DFT results

* CsBr2F (No. 10): DFT-r2SCAN density ρ 3.82 g/cm3, decomposition energy ΔE_d (compound minus competing phases) 25 meV per atom, cohesive energy 2.53 eV atom⁻¹
* LiMn2FeO6 (No. 146): DFT-HSE06 site magnetic moment (max.) 3.92 μB, μ_0M_s 0.13 T, ferromagnetic stabilization energy relative to the lowest competing magnetic order -45 meV per magnetic atom